Calculated properties

r2SCAN predicts that the neutral oxygen vacancy (next to 1 Cd and 3 Zn) in rhombohedral ordered Cd0.5Zn0.5O (R3m, no. 160) (28-atom supercell, elemental reference states) has an energy of formation of 3.53 eV.